DFT results

| Compound | System | Theory | Remark | Si-H distance in the transition state (breaking bond) [Å] | Magnitude of the transition state's imaginary frequency (rigid slab) [cm-1] | Net Bader charge on the adsorbate in the transition state [e] | Zero-point correction to the forward barrier [eV] |
|---|---|---|---|---|---|---|---|
| *SiHN(CH3)2 → *SiN(CH3)2 + *H on t-MoSi2(112) (tetragonal phase, Si-terminated) | - | rev-vdW-DF2 | a lower path, on which other bonds change too, may exist; the barrier may be too low, as DFT didn't follow the whole path | 2.15 | 75 | -0.43 | -0.05 |
| the reaction Si2H6* → SiH3SiH2* + H* on Mo(110) precovered with 8.0 O per nm² | 1.12 nm² cell | rev-vdW-DF2 | the layer rearranges into a higher form than its reference, and a lower one may exist | 1.72 | 139 | -0.71 | -0.03 |